Simulation summary

NbSi<sub>2</sub> (niobium disilicide) (space group #180), Ru diffusing by the vacancy mechanism, substituting for Nb, as a complex with a vacant Nb site by optB86b-vdW on r2SCAN geometries (remark: not checked against measurements; an upper bound; activation energies built on it missed their lab check) => migration energy along [001] 4.97 eV, upper-bound activation energy for migration in three dimensions 5.31 eV, peak energy of the highest impurity–vacancy exchange step, measured from the most strongly bound impurity–vacancy pair 4.08 eV
aqueous cleavage of the Si-O bond of Si(OH)3-OSO2OH (a cluster model of SiO2 in sulfuric acid) by HO2⁻ (keeping its O-O bond), 3 additional explicit water molecules, 1 M etchant, associative mechanism by LC-ωPBE-D3(BJ)/SMD//B3LYP-D4 (remark: this method missed its lab check; the change with temperature is unreliable) => log10(k<sub>Eyring</sub>/s⁻¹) per bond at 80 °C with 1 mol/L etchant 5.8
HfSiO<sub>4</sub> (hafnium orthosilicate) (space group #141), N-for-O substitution by DD-RSH-CAM => nearest-neighbor N-Si distance (charge state -1) 1.65 Å, magnitude of the N displacement from its lattice site for defect charge -1 0.05 Å
TDMAZ/Ti(0001) (clean surface), associative (non-dissociative) adsorption at 0.84 nm⁻² by rev-vdW-DF2 (remark: the same calculation in r2SCAN+rVV10 missed its lab check; the program warned about an electronic state; may include a change of the slab's magnetic state; at best metastable, as a reacted form is lower in r2SCAN+rVV10) => adsorption energy (negative if bound) -3.61 eV
antiferrodistortive strontium titanium oxide, Cr-for-Ti substitution, M<sub>tot</sub> = 0 μ_B at q = +2, M<sub>tot</sub> = 1 μ_B at q = +1 by r2SCAN (remark: the same atoms are lower as another defect; depends on the cell's size; may include a distortion of the host itself; such values missed their lab check) => E<sub>rel</sub> (q = +2, from the q = +1 geometry) 0.77 eV, dimensionless Huang–Rhys coupling constant S for the defect relaxing in charge state +2 from its charge +1 geometry 19, ħΩ (charge +2, +2/+1 configuration coordinate) 30 meV, E<sub>rel</sub> (q = +1, from the q = +2 geometry) 0.84 eV, dimensionless Huang–Rhys coupling constant S for the defect relaxing in charge state +1 from its charge +2 geometry 22, ħΩ (charge +1, +2/+1 configuration coordinate) 28 meV
H_i in a-In-Sn-O (In:Sn = 5:1), charge +1, hydroxyl O bonded to In at 2.16, 2.24 and 2.27 Å, next O at 1.73 Å from H by r2SCAN (remark: a learned potential made the glass; this method's wavenumbers just missed their lab check) => harmonic O-H stretching frequency 3142 cm^-1, d(O–H) 0.996 Å, net charge on H by Bader partitioning 0.61 e
the gas-phase ligand exchange SiH2(OCH3)2 + AlH3 → SiH3OCH3 + AlH2(CH3O) by transition-state theory with Eckart tunneling on r2SCAN-D4//ωB97X-D3(BJ) (remark: not checked against measurements; overstated, as the saddle lies below the reactants) => log10 of the high-pressure-limit rate constant (cm³ molecule⁻¹ s⁻¹) at 100 °C -9.3, log10 of the high-pressure-limit rate constant (cm³ molecule⁻¹ s⁻¹) at 200 °C -9.3, log10 of the high-pressure-limit rate constant (cm³ molecule⁻¹ s⁻¹) at 300 °C -9.4, log10 of the high-pressure-limit rate constant (cm³ molecule⁻¹ s⁻¹) at 400 °C -9.7
an O vacancy holding one H in amorphous SnO2, mean over sites by HISS + transition-state theory with r2SCAN prefactors (remark: a learned potential made the glass; not checked against measurements; in r2SCAN it would probably ionise first at some sites) => log10(rate/s⁻¹) at T = 100 °C, metal-bound H hopping to another metal by the lowest-barrier path, charge +1 -9.8, log10(rate/s⁻¹) at T = 250 °C, metal-bound H hopping to another metal by the lowest-barrier path, charge +1 -3.1, log10(rate/s⁻¹) at T = 400 °C, metal-bound H hopping to another metal by the lowest-barrier path, charge +1 0.5
Mo<sub>3</sub>Al (space group #223), isolated [110] wire in vacuum, 0.44 nm in diameter,, wire stoichiometry Al<sub>2</sub>Mo<sub>5</sub>, 7 atoms in the 1D unit cell by r2SCAN (remark: magnetic here, unlike the bulk, perhaps spuriously; functionals differ widely on its moments) => broadened density of states at the Fermi level (E<sub>F</sub> in the band gap) 0.0487 states/(eV atom)
amorphous In-Zn oxide (In:Zn = 5:1), O atom (bonded to 4 In; 3.18 Å from the defect) at an O vacancy (charge +2; the missing O was bonded to 4 In; nearest metals In at 2.2 Å, In at 2.2 Å, In at 2.4 Å, In at 2.4 Å and In at 3.0 Å) by HSE06 on r2SCAN geometries (remark: such values missed their lab check; a learned potential made the glass) => ¹⁷O quadrupolar coupling constant C_Q 2.91 MHz
baddeleyite (zirconium oxide), Rh-for-Zr substitution, charge 0, spin 1/2, about C1 symmetry, nucleus: O with 1 Rh at 1.96 Å and 2 Zr at 2.07 to 2.10 Å, 1.96 Å from the atom with the most spin by PBEsol on HSE06 geometries => isotropic part of the ¹⁷O hyperfine tensor -0.63 MHz, ¹⁷O dipolar hyperfine coupling T (A∥ = a<sub>iso</sub> + 2T) 0.89 MHz, electric quadrupole interaction constant eQV_zz/h of O-17 -6.05 MHz, spin density integrated over the atom's Voronoi cell -0.010 electrons
cleavage by F⁻ with NH<sub>4</sub>⁺ of the Si–N bond of Si(OSiH<sub>3</sub>)<sub>2</sub>(NH<sub>2</sub>)–NHSiH<sub>3</sub>, a silicon oxynitride cluster, in aqueous medium, microsolvated by 3 additional H2O, c(preassociated etchant) = 1 mol/L, associative path by PBE0-D3(BJ)/SMD//B3LYP-D4 (remark: this method missed its lab check) => Gibbs free energy of the product complex relative to the separated reactants at 25 °C -21.4 kJ/mol
P atom inserted into amorphous Ta<sub>40</sub>W<sub>35</sub>Si<sub>25</sub>, inserted into the largest voids, then relaxed, average over sites by PBEsol on r2SCAN geometries (remark: the same calculation in r2SCAN missed its lab check; a learned potential made the glass; the glass settled further at some sites; single hops understate the barrier to diffusion) => lowest barrier for a single hop 1.15 eV, E<sub>sol</sub> at the TS of the minimum-barrier hop (vs. bulk P) 0.33 eV
amorphous Ga-Zn mixed oxide with a molar Ga-to-Zn ratio of 1:5, O atom (bonded to 1 Ga and 3 Zn; 3.63 Å from the defect) at an O vacancy (charge +2; the missing O was bonded to 2 Ga and 1 Zn; nearest metals Zn at 2.3 Å, Ga at 2.9 Å, Ga at 2.9 Å, Zn at 3.0 Å and Zn at 3.2 Å) by r2SCAN (remark: such values missed their lab check; a learned potential made the glass; includes a lasting rearrangement of the glass) => ¹⁷O quadrupolar coupling constant C_Q -2.60 MHz, η (EFG) 0.82
Y<sub>2</sub>O<sub>3</sub>(111) (bixbyite, fluorinated, 3.1 bridging F/nm²), etch step *YF2 + HF(g) → *YF2-F + H (on 1 O) (HF splitting its H-F bond), 1.94 nm² surface cell by r2SCAN+rVV10 (remark: the product has a lower form) => outward dipole moment of the cell with the products adsorbed, relative to the unreacted surface -0.37 e Å
Si(001) with an overlayer of SiO<sub>2</sub> (model 2), Si atom (bonded to 4 O at 1.62 to 1.65 Å; 3.9 Å from the defect's centre; 2.3 Å into the amorphous SiO2 from the other interface) at interstitial H (charge +1; 5.4 Å into the amorphous SiO2 from the interface) in a stack by r2SCAN ΔSCF on HSE06 geometries (remark: atoms' shifts narrowly missed their lab check; one small model of the interface; the frozen core made Si's shifts 12% too large in test molecules; includes this model's interface dipole) => Si 2p core-level binding-energy shift ΔE<sub>B</sub> from the average peak position inside the pristine silicon 5.12 eV
the aqueous cleavage of the Si-O bond of SiF2-O in the ring SiF2O(SiH2O) (a cluster model of strained SiO2) by water (helped by H3PO4), 3 further explicit waters, etchant at 1 mol/L, associative path by ωB97M-V/SMD//B3LYP-D4 (remark: this method missed its lab check) => electronic energy change on forming the reactant complex from the isolated reactants -25.5 kJ/mol, electronic energy of INT (adduct) relative to infinitely separated reactants -82.4 kJ/mol, electronic energy of the second transition state (Si–O bond breaking with 2 hydrogen transfers) with respect to the isolated reactants -73.9 kJ/mol, electronic energy of the product complex relative to the isolated reactants -163.2 kJ/mol
fluorinated monoclinic HfO<sub>2</sub>(001) with 7.6 × 10¹⁴ bridging F atoms/cm², surface O atom (bonded to 2 Hf, and to Hf of the adsorbate; 0.1 Å below the adsorbate-free surface's top heavy atom) beside intact adsorbed HfCp(NMe2)3, coverage = 0.95/nm2 by r2SCAN ΔSCF on r2SCAN+rVV10 geometries (remark: its lab check passed, but had no case like this; one of several forms of this termination; the surface is metastable, as it has a lower form) => O 1s core-level binding energy (CLBE, from the surface's pre-adsorption vacuum level, aligned to one measured peak) 536.03 eV, O 1s chemical shift referenced to the substrate's own O 1s line -0.41 eV, O 1s CLS in the initial-state approximation, relative to the substrate peak -0.41 eV, O 1s final-state shift vs. the substrate line 0.00 eV
the reaction Ir(EtCp)(chd)* → Ir(cyclo[CH2CHCHCHCHCH])(EtCp)* + H* on Ir(111) precovered with 5.0 O per nm², 1.61 nm² cell, chd: 1,3-cyclohexadiene by rev-vdW-DF2 (remark: this method missed its lab check on clean surfaces' barriers; an adsorbed state may be short-lived) => E<sub>a</sub> from the adsorbed reactant 0.50 eV
amorphous Ga-Zn mixed oxide with a molar Ga-to-Zn ratio of 2:1, Ga atom (bonded to 4 O; 3.10 Å from the defect) at interstitial H (charge -1; as H on metal; nearest metals Ga at 1.6 Å, Zn at 1.8 Å, Ga at 3.0 Å, Ga at 3.1 Å and Ga at 3.2 Å) by LAK on r2SCAN geometries (remark: such values missed their lab check; a learned potential made the glass; usually not the lowest form at this charge; includes a lasting rearrangement of the glass) => nuclear quadrupole coupling constant C_Q of ⁷¹Ga -22.7 MHz
amorphous In-Zn mixed oxide with a molar In-to-Zn ratio of 1:3, O atom (of a hydroxyl; neighbours Zn at 2.04 Å (which has 5 O), Zn at 2.10 Å (4 O), Zn at 2.15 Å (4 O), In at 2.63 Å (4 O); H at 0.988 Å; 0.99 Å from the defect) at interstitial H (charge -1; as a hydroxyl; nearest metals Zn at 2.3 Å, Zn at 2.4 Å, Zn at 2.5 Å, Zn at 2.5 Å and Zn at 2.5 Å) by LAK on r2SCAN geometries (remark: such values missed their lab check; a learned potential made the glass; it may ionize in a larger cell; metals trap two of the electrons, and in HSE06 such forms are almost never as stable as charge +1) => ¹⁷O quadrupolar coupling constant C_Q -5.13 MHz, η (EFG) 0.21
ZrO<sub>2</sub> + 18.8 at.% Pr (cation basis), orthorhombic Pbca, antipolar, with 4.69% of O sites empty to balance the dopant charge, cell and ions relaxed to zero stress, single Zr<sub>26</sub>Pr<sub>6</sub>O<sub>61</sub> SQS cell by PBEsol (remark: not checked against measurements) => energy referenced to the monoclinic P2_1/c phase -2.5 meV per formula unit
InGaZnO<sub>4</sub> glass, reaction Ga-O + CH3OH → Ga-OCH3 + H-O of one molecule with one Ga-O bond, d(Ga–O) = 1.86 Å, chosen as typical, attacked GaO_5 site, leaving O coordinated by 2 Ga, 1 In and 1 Zn (91°, 100°, 158° to the bond) by rev-vdW-DF2 on r2SCAN+rVV10 geometries (remark: not checked against measurements; a learned potential made the glass; other bonds change too; the search is unsure in glasses with a metal; includes a lasting rearrangement of the glass) => relative energy ΔE of the reactant complex (free gas + empty glass = 0) 2.00 eV
Al-terminated γ-TiAl(110) with subsurface interstitial Si, indices of the four-atom cell, 1.5 Si atoms/nm², most stable site up to 2.15 Å deep by rev-vdW-DF2 (remark: a whole plane shifted sideways, so it may depend on the slab's size; metastable, as a structure with a displaced host atom lies over 1 eV lower) => maximum relaxation distance of any host atom 0.96 Å, host-lattice strain energy 2.73 eV
AlCl3* on Al/Rh-terminated RhAl(110) precovered with 3.0 CH2CHCH2/nm², 1.01 nm² surface supercell by rev-vdW-DF2 => total net Bader charge summed over the adsorbate atoms -0.16 e, adsorption-induced work function change 1.10 eV, highest adsorbate normal-mode frequency (harmonic approximation) 440 cm^-1
[Zr(C<sub>4</sub>H<sub>5</sub>NO<sub>4</sub>)(OH)<sub>2</sub>(H<sub>2</sub>O)<sub>2</sub>] in water, distorted pentagonal bipyramidal, singlet, ligand bound by 1 amine N and 2 carboxyl O; ligand, in any protonation state: L-aspartate by B3LYP-D4/C-PCM with no outer waters => greatest zirconium–oxygen bond length to an aqua ligand 2.366 Å
argutite (germanium oxide), As-for-Ge substitution paired with a Si-for-Ge substitution, q = -1 by r2SCAN (remark: such values missed their lab check) => initial-state Ge 2p core-level shift ΔE<sub>B</sub> with respect to the perfect crystal for the atom at 4.3 Å from the defect centre -0.21 eV, initial-state Ge 2p core-level shift ΔE<sub>B</sub> with respect to the perfect crystal for the atom at 4.4 Å from the defect centre -0.50 eV
NH<sub>2</sub>/NH-terminated β-Si<sub>3</sub>N<sub>4</sub>(10-10) (4.5 NH<sub>2</sub>/nm², 4.5 NH/nm²), etch step (*N)3Si(NH2) + HF(g) → (*N)2SiF(NH2) + *NH (HF breaking the Si-N back bond), 1.32 nm² surface cell by transition-state theory on HSE06-D3(BJ)//r2SCAN+rVV10 with a CCSD(T) cluster correction (remark: r2SCAN+rVV10 missed its lab check on barriers; a higher saddle may lie on the way) => log base 10 of the number of barrier crossings per second per open site from the gas at 250 °C and 1 Torr -8.8, log base 10 of the number of barrier crossings per second per open site from the gas at 600 °C and 1 Torr -4.2, log₁₀ of the surface reaction rate constant k (s⁻¹) from the adsorbed state at 25 °C -20.6, log₁₀ of the surface reaction rate constant k (s⁻¹) from the adsorbed state at 250 °C -6.2, log₁₀ of the surface reaction rate constant k (s⁻¹) from the adsorbed state at 600 °C 1.4
Zr–O bond cleavage by HF in the zirconium silicate cluster model ZrF<sub>3</sub>-OSi(OH)<sub>3</sub> in aqueous solution, 3 additional explicit water molecules, 1 M etchant, pathway in which the metal first binds the incoming group by LC-ωPBE-D3(BJ)/SMD//B3LYP-D4 (remark: this method missed its lab check; includes the metal's uptake of water; the metal may hold too few waters; forms with a further bridge, which can be much lower, were left out) => Gibbs free energy of the product complex relative to the separated reactants at 25 °C -83.9 kJ/mol
InP (indium(III) phosphide), In on the P site, charge +3, spin 1/2, about Cs symmetry, nucleus: In with 4 P at 2.54 to 2.57 Å, 6.52 Å from the atom with the most spin, mean of 2 alike by r2SCAN on HSE06 geometries (remark: this charge is never the stable one) => spin density integrated over the atom's Voronoi cell 0.008 electrons
InAs (indium(III) arsenide), Mn-for-In substitution, net charge: -1, number of unpaired electrons: 5 by r2SCAN => distance between Mn and its 4 nearest As neighbours 2.54 Å
a-InGaZnO (In:Ga:Zn = 1:1:2), O atom (bonded to 2 Ga and 1 Zn; 3.64 Å from the defect) at an O vacancy (charge +2; the missing O was bonded to 1 Ga and 3 Zn; nearest metals Zn at 1.7 Å, Zn at 2.4 Å, Ga at 2.4 Å, Zn at 3.0 Å and Ga at 3.3 Å) by HSE06 on r2SCAN geometries (remark: such values missed their lab check; a learned potential made the glass; includes a lasting rearrangement of the glass) => ¹⁷O quadrupolar coupling constant C_Q -3.42 MHz